Calculated properties

Within r²SCAN, W-doped Rh Σ5 (210)[001] symmetric tilt grain boundary (fcc) (replacing the least crowded rhodium atom, one solute atom for every 0.81 nm²) (remark: this method missed its lab check) is found to have an E_seg relative to a substitutional site in bulk Rh (negative if bound) of 0.52 eV.